Simulation summary

| Formula | Space group | System | Functional | Remark | Result |
|---|---|---|---|---|---|
| ferroelectric orthorhombic HfO2 | - | complex of C at the O position and Y at the Hf position (C_{O}–Y_{Hf}), charge 0, spin 1/2, on the O site with 4 Hf at a mean 2.18 Å, about C1 symmetry, nucleus: C with 1 O at 1.44 Å, 3 Hf at 2.21 to 2.38 Å and 1 Y at 2.59 Å, part of the defect and with the most spin | PBEsol on HSE06 geometries | the electron may be partly the host's own | A_iso(¹³C) 45.7 MHz; anisotropic ¹³C HFC A_aniso (A∥ = A_iso + 2A_aniso) 57.7 MHz; atomic spin population (Voronoi partitioning) 0.601 electrons |
| 4H-SiC | - | complex of a C-on-Si antisite defect and O at the C position (C_{Si}–O_{C}), 4H polytype, charge +1, spin 1/2, on the hexagonal site of C and the quasi-cubic site of Si, about Cs symmetry, nucleus: C with 1 C at 1.56 Å and 3 Si at 1.91 to 1.95 Å, 1.56 Å from the atom with the most spin, mean of 3 alike | HSE06 | - | A_iso(¹³C) -22.2 MHz; anisotropic ¹³C HFC A_aniso (A∥ = A_iso + 2A_aniso) 2.10 MHz; atomic spin population (Voronoi partitioning) 0.018 electrons; PAW-sphere s spin population of the atom -0.003 electrons; Np↑ − Np↓ in the atom's PAW sphere -0.006 electrons |
| C | Fd-3m | Al on C's site next to a vacancy of C, charge 0, spin 1/2, about Cs symmetry, nucleus: C with 4 C at 1.54 to 1.56 Å, 2.46 Å from the atom with the most spin | r2SCAN on HSE06 geometries | in a test radical the isotropic part was over 25% off the all-electron value | A_iso(¹³C) 13.5 MHz; anisotropic ¹³C HFC A_aniso (A∥ = A_iso + 2A_aniso) 2.86 MHz |
| wurtzite AlN | - | complex of B at the Al position and C at the N position (B_{Al}–C_{N}), charge 0, spin 1/2, about C1 symmetry, nucleus: C with 1 B at 1.65 Å and 3 Al at 2.00 to 2.10 Å, part of the defect and with the most spin | DD-PBE0 on HSE06 geometries | - | A_iso(¹³C) 32.4 MHz; anisotropic ¹³C HFC A_aniso (A∥ = A_iso + 2A_aniso) 55.7 MHz; atomic spin population (Voronoi partitioning) 0.619 electrons |